formula	space group	case	functional	remark	average H–Cu bond length over 2 bonds to the defect H [angstrom]
cuprous oxide	No. 224	(Hᵢ + Cl_O) complex, charge 0, C1 symmetry	PBEsol at r²SCAN's lattice	the structure may be metastable in r2SCAN; may depend on the cell's size and k-points	1.592